DFT results

Within DFT (r2SCAN), CuNa$_{2}$O$_{10}$Si$_{4}$ [P$\bar{1}$] is found to have a bulk over shear modulus of 1.54, a longitudinal sound speed of 6.02 km/s, a transverse sound speed of 3.55 km/s, a mean sound speed of 3.93 km/s, a Debye temperature of 504 K and a minimum lattice thermal conductivity of 1.4 W/(m K).